[r²SCAN+SOC] ThBiSe [P4/nmm, no. 129], lutetium-on-thorium substitution, 1 in every 8 substituted (remark: doubtful: it includes the strain energy of another functional's geometry): substitutional energy = 0.14 eV
[r²SCAN+D3(BJ)-ATM] HfTaC2 [R-3m, no. 166], boron-on-carbon substitution, 1 in every 14 substituted: substitutional energy = 0.59 eV
[SevenNet-0 (machine-learned potential)] alpha-cristobalite GeO2 [P41212], F substituting for O, 1 in 16: substitutional energy = 0.58 eV
[SevenNet-0 (machine-learned potential)] Zr2TiN3 [I4/mmm, no. 139], bismuth-on-zirconium substitution, 1 in every 10 substituted: substitutional energy = 6.80 eV
[PBEsol] CuPt-ordered Ga2AsSb [R3m, no. 160], sulfur-on-arsenic substitution, 1 in every 7 substituted: substitutional energy = 0.21 eV
[r2SCAN] rock-salt tin antimonide [Fm-3m, no. 225], bismuth-on-tin substitution, 1 in every 16 substituted (remark: doubtful): substitutional energy = 0.03 eV
[r2SCAN] Na3OCl [Pm-3m, no. 221], lead-on-sodium substitution, 1 in every 24 substituted: substitutional energy = 3.05 eV
[PBE+D3(BJ)] InSbSTe2 [R3m, no. 160], phosphorus-on-tellurium substitution (6-fold site), 1 in every 14 substituted: substitutional energy = 0.95 eV